Calculations on an In atom (with a share of the trapped electrons; neighbours O at 2.17, 2.21, 2.25 and 2.27 Å; nearest metal Ga at 2.74 Å; 1.7 Å from the defect) at an O vacancy (charge 0; the missing O was bonded to 1 In, 1 Ga and 2 Zn; nearest metals In at 1.7 Å, Ga at 1.7 Å, Zn at 2.4 Å, Zn at 2.8 Å and In at 3.6 Å) in amorphous form of InGaZnO4 with r2SCAN ΔSCF (remark: not checked against measurements; a learned potential made the glass) yield a core-level In 3d binding-energy shift (relative to its element's mean in the defect-free film) of -0.10 eV.
Calculations on Ti on Al's site paired with one Al vacancy in Al2Ti in Cmmm (with the a axis shorter than b) with RPBE (remark: the same calculation in r2SCAN missed its lab check on diffusion in compounds; uses lower magnetic states in which it wasn't relaxed) yield an effective formation energy (stoichiometric crystal at 300 °C) of 2.50 eV.
With r2SCAN+rVV10, we obtain for the reaction O-[C4H12NSi]* + MoO2Br2 → O-MoOBr2(O[C4H12NSi])* at a full inhibitor layer of bis(dimethylamino)dimethylsilane (bound by SiMe2(NMe2)2 + H* → SiC4H12N* + C2H7N; 2.1 per nm²), less one molecule per cell, on OH-terminated amorphous SiO2 (4.1 OH nm⁻²) (1.45 nm² cell) (remark: not checked against measurements; one patch of a glass that a learned potential made; the reference layer relaxed to a lower form; the slab has a lower form) a reaction energy (from the separated reactants to the adsorbed products) of -0.60 eV.
Calculations on Sb_Si at the (0001) I3 (T2) stacking fault in Si in #194 (charge +1) with HSE06 on r2SCAN geometries (VASP) (remark: not checked against measurements) yield a segregation energy (on the site nearest the fault plane, negative if bound) of -0.007 eV.
Calculations on the gas-phase dissociation InEt⁻ → In + C2H5⁻ with ωB97M-V//ωB97X-D3(BJ) (remark: not checked against measurements; more diffuse functions might bind the anion more) yield a dissociation energy at 0 K of 2.34 eV.
With HSE06 on r2SCAN geometries, we obtain for an O atom (bonded to 2 Ga and 2 Zn; 2.83 Å from the defect) at interstitial H (charge -1; as H on metal; nearest metals Ga at 1.6 Å, Zn at 1.9 Å, Ga at 2.5 Å, Zn at 3.2 Å and Zn at 3.5 Å) in In-Ga-Zn oxide (amorphous, 1:3:6 metal atomic ratio) (remark: such values missed their lab check; a learned potential made the glass; usually not the lowest form at this charge; the sign means little, as η is near 1) a quadrupole coupling C_Q of ¹⁷O of 2.64 MHz.
With r2SCAN+rVV10//rev-vdW-DF2, we obtain for Al(hfac) adsorbed on Ir(111) (hfac: hexafluoroacetylacetonate) (remark: the same calculation in rev-vdW-DF2 missed its lab check) a formation energy (against Al(s), H2O(g), CH4(g), HF(g) and H2(g)) of 6.20 eV.
With r2SCAN+rVV10//rev-vdW-DF2, we obtain for SiCl4* → SiCl3* + Cl* on Co/Si-terminated CoSi(100) (remark: the same calculation in rev-vdW-DF2 missed its lab check; the slab's lower magnetic state isn't used) an activation barrier from the adsorbed reactant of 0.64 eV and an energy of the transition state relative to the gas-phase reactant of -0.10 eV.
Calculations on Zr on Hf's site next to interstitial H in monoclinic HfO2 in P21/c (net spin 0 μB at charge +1 and 1 μB at charge 0) with r2SCAN (remark: one charge is never the lowest (negative U); from an extrapolated curve; such values missed their lab check) yield a relaxation energy (charge 0, from the geometry of charge +1) of 0.64 eV and a Huang Rhys factor (charge 0, from the geometry of charge +1) of 14.
With B2GP-PLYP-D3(BJ)//ωB97X-D3(BJ), we obtain for neutral loss of C2H4 on electron ionization of gaseous W(C2H4)(CO)5 (products: W(CO)5⁺ + C2H4 + 2 e⁻) (remark: not checked against measurements) a thermochemical threshold energy at 0 K of 9.89 eV.
With r2SCAN, we obtain for a Zn atom (bonded to 5 O at 2.05 to 2.10 Å) in amorphous In-Ga-Zn oxide (In:Ga:Zn = 1:1:2) (defect-free, quenched sample 6) (remark: such values missed their lab check; a learned potential made the glass) a quadrupole coupling C_Q of ⁶⁷Zn of 18.9 MHz and a field-gradient asymmetry η of 0.09.
Calculations on the 4H polytype of SiC (P6₃mc) in which arsenic occupies 1.56% of the silicon sites (7.6×10²⁰ dopants per cm³) (periodic array of neutral dopants, site beside 4 C (quasi-cubic), at the undoped r2SCAN lattice, site symmetry 3m, no spin-orbit coupling) with LAK on r2SCAN geometries (remark: not checked against measurements; another form is close in energy, and other methods may prefer it) yield a band velocity relative to the undoped band's (corrected for the array's band folding, at the Fermi surface) of 0.94, a spectral weight kept by the unfolded band (at the Fermi surface) of 97 %, a share of the band on As (at the Fermi surface) of 6.5 % and a share of the band on the replaced atom before doping (at the Fermi surface) of 1.0 %.
Calculations on CsCl-type MgRh in Pm-3m with r2SCAN + Boltzmann transport (remark: this method missed its lab check) yield an electron mean free path at 295 K, as ρλ over the phonon-limited resistivity of 18.3 nm and a current-weighted electron mean free path at 295 K of 18.8 nm.
With r2SCAN+rVV10, we obtain for AlN (wurtzite), In content 33.3% of cation sites (stress-free, one quasi-random Al32In16N48 cell) a mean Bader charge of Al of 2.49 e, a mean Bader charge of In of 1.55 e and a mean Bader charge of N of -2.18 e.
With optB88-vdW//rev-vdW-DF2, we obtain for Ru(C6H6)(chd) adsorbed on Ru(10-11) (chd: 1,3-cyclohexadiene) (remark: the same calculation in rev-vdW-DF2 missed its lab check) an adsorption energy (negative if bound) of -1.88 eV and a formation energy (against Ru(s), CH4(g) and H2(g)) of 11.85 eV.
Calculations on the reaction Mo(CH2CHCH2)Cp(CO)* → Mo(CH2CHCH2)(CO)* + (Cp)* on Mo(321) with rev-vdW-DF2 (remark: this method missed its lab check; the saddle is mainly another motion than the bond's breaking) yield an activation barrier from the adsorbed reactant of 0.20 eV.
With transition-state theory on ωB97M-V//r2SCAN+rVV10, we obtain for the reaction N-H* + SiH4 → N-SiH3* + H2 on a-Si2N2O with NH2, OH and NH surface densities of 1.7, 3.4 and 3.4 nm⁻² (1.18 nm² cell, gas at 10 Pa) (remark: r2SCAN+rVV10 missed its lab check on sticking probabilities; its edge-sharing tetrahedra may be unusually reactive; one patch of a glass that a learned potential made; the slab has a lower form; with estimated vibrations) a log10 of the rate constant of the reaction from the adsorbed state in s⁻¹ (250 °C) of -4.3.
With HSE06, we obtain for the H_i–Ge_Al center in alpha-Al2O3 in #167 (charge +1, spin 1/2, about C1 symmetry, nucleus: O with 1 H at 0.99 Å and 3 Al at 1.90 to 2.08 Å, 2.45 Å from the atom with the most spin) (remark: this charge is never the stable one) an isotropic ¹⁷O hyperfine coupling a of -85.3 MHz, an axial ¹⁷O hyperfine coupling b (A∥ = a + 2b) of -3.14 MHz, a quadrupole coupling eQVzz/h of ¹⁷O of -4.84 MHz, a field-gradient asymmetry η of 0.59, a net spin on the atom (in its Voronoi cell) of 0.044 electrons and a net s spin on the atom (in its PAW sphere) of 0.009 electrons.
Calculations on pristine InP(110) after adsorption of 8.2 HBr/nm² (1.47 nm² cell) with r2SCAN+rVV10 (remark: a rebuilt layer, which a real surface needn't reach) yield a mean Bader charge before the modification (surface P bonded to 1 H of the added atoms) of -0.92 e, a mean Bader charge after the modification (surface P bonded to 1 H of the added atoms) of -0.14 e, a mean length of the intact back bonds to In before the modification (surface P bonded to 1 H of the added atoms) of 2.548 Å and a mean length of the intact back bonds to In after the modification (surface P bonded to 1 H of the added atoms) of 2.541 Å.
With PBE0-D3(BJ)//ωB97X-D3(BJ), we obtain for the gas-phase dissociative ionization e⁻ + tBuF → CH3CF(CH2)CH3⁺ (rearranged) + H + 2 e⁻ (parent molecule: tert-butyl fluoride) a thermochemical threshold energy at 0 K of 11.10 eV.
With rev-vdW-DF2, we obtain for the reaction Cu(cod)* → Cu(cyclo[CH2CH2CHCHCH2CHCHCH])* + H* on Al-terminated θ-CuAl2(001) (cod: 1,5-cyclooctadiene) (remark: this method missed its lab check; the barrier may be too low, as DFT didn't follow the whole path) an activation barrier from the adsorbed reactant of 1.26 eV.
With r2SCAN, we obtain for a Zn atom (bonded to 4 O; 3.66 Å from the defect) at an O vacancy (charge +2; the missing O was bonded to 3 In; nearest metals In at 2.1 Å, In at 2.6 Å, In at 3.4 Å, In at 3.5 Å and In at 3.5 Å) in amorphous In-Zn mixed oxide with a molar In-to-Zn ratio of 2:1 (remark: such values missed their lab check; a learned potential made the glass) a quadrupole coupling C_Q of ⁶⁷Zn of -20.5 MHz and a field-gradient asymmetry η of 0.81.
Calculations on an In atom (bonded to 5 O and 1 H; to 6 O without the defect; 2.03 Å from the defect) at an O vacancy holding two H (charge 0; as two H on metals; the missing O was bonded to 1 In, 1 Ga and 2 Zn; nearest metals Zn at 1.7 Å, Ga at 1.9 Å, Zn at 2.3 Å, In at 2.4 Å and Zn at 3.5 Å) in In-Ga-Zn oxide (amorphous, 1:3:2 metal atomic ratio) with r2SCAN (remark: not checked against measurements; a learned potential made the glass; with the core hole its sign may differ) yield an initial-state In 1s binding-energy shift (relative to its element's mean in the defect-free film) of 0.13 eV and an initial-state In 1s binding-energy shift (relative to the same atom without the defect) of -0.01 eV.
Calculations on a short-circuited Ru(0001)/Hf0.5Zr0.5O2(001)/Ru(0001) capacitor with a polar Pca2_1 film (8 cation planes thick, ordered alloy, hcp Ru strained to fit the film, abrupt single-domain model, polarization counted from cubic fluorite) with LDA on r2SCAN+rVV10 geometries (remark: the same calculation in r2SCAN+rVV10 missed its lab check; the electrode is strained by up to 5.9%; includes any change in the interface's bonding) yield a change in the electron barrier on polarization switching (pointing away from the electrode minus toward it) of -0.18 eV.
With PBE0-D3(BJ)/SMD//B3LYP-D4, we obtain for the aqueous cleavage of the Si-N bond of Si(NHSiH3)(OSiH3)(OH)-NHSiH3 (a cluster model of silicon oxynitride) by water (3 further explicit waters, in pure water, associative path) (remark: this method missed its lab check; in ωB97M-V/SMD it lies below a neighboring minimum, so is no barrier from that side) a Gibbs energy of the first transition state relative to the separated reactants (Si-O forms and 2 H transfers, 25 °C) of 77.5 kJ/mol, a Gibbs energy of the second transition state relative to the separated reactants (H transfer, 25 °C) of 75.2 kJ/mol and a Gibbs energy of the third transition state relative to the separated reactants (Si-N breaks, 25 °C) of 28.8 kJ/mol.
Calculations on an unsupported 8-cation-layer (101) slab cleaved from ferroelectric o-ZrO2 (Pca21) (polar axis c, with 1 HCl taken up on each face per 37 Å² cell, faces named by its polarization as cut) with r2SCAN+rVV10 (remark: not checked against measurements; the film left that phase as it relaxed, and what it became depends on the search) yield an excess energy per surface area (mean of both faces, relative to the crystal and free HCl at 0 K) of 0.829 J/m², an energy relative to the bulk monoclinic (P21/c) phase and free HCl at 0 K of 274.5 meV per cation and an energy change from the bare film (per HCl taken up, negative if favorable) of -3.042 eV.
With PBE0-D3(BJ)//ωB97X-D3(BJ), we obtain for dissociative electron attachment to gas-phase SiClI3 yielding I⁻ and SiClI2 (remark: not checked against measurements) a thermochemical threshold energy at 0 K of -0.11 eV.
Calculations on the gas-phase dissociative ionization e⁻ + TeH(NHMe) → TeH⁺ + NHMe + 2 e⁻ with r2SCAN-D4//ωB97X-D3(BJ) (remark: not checked against measurements) yield a thermochemical threshold energy at 0 K of 10.74 eV.
Calculations on Mo5 cluster adsorbed on clean alpha-MoO3(010) (lowest form found, unreacted with the surface) with PBEsol (remark: the same calculation in r2SCAN+rVV10 missed its lab check; an atom lies within the surface; a larger cell may hold a lower, longer shape; the program warned about an electronic state) yield an energy to detach one atom as an isolated adatom of 0.30 eV.
With r2SCAN, we obtain for cleavage on the (111) plane of RhAl in Pm-3m (cut between atomic planes 0.86 Å apart, with Al outermost on one side and Rh on the other) a traction (at a rigid opening of 1.4 Å) of 20.3 GPa, a traction (at a rigid opening of 1.9 Å) of 12.4 GPa, a traction (at a rigid opening of 2.6 Å) of 5.08 GPa and a traction (at a rigid opening of 3.6 Å) of 1.44 GPa.
Calculations on SiClI3* → SiClI2* + I* on the Si-terminated tetragonal MoSi2(112) surface with harmonic transition-state theory on RPBE//rev-vdW-DF2 (remark: an adsorbate has partly split; the saddle is mainly another motion than the bond's breaking; further bonds break past the saddle) yield a log10 of the forward rate constant in s⁻¹ (200 °C) of 10.7, a log10 of the forward rate constant in s⁻¹ (300 °C) of 11.0 and a log10 of the forward rate constant in s⁻¹ (400 °C) of 11.3.
With RPBE//rev-vdW-DF2, we obtain for the bond scission of adsorbed WO2Cl that gives WO2* and Cl* on tungsten (110) (remark: this method puts whole depositions too far uphill) a reaction energy (each species adsorbed separately) of -0.43 eV.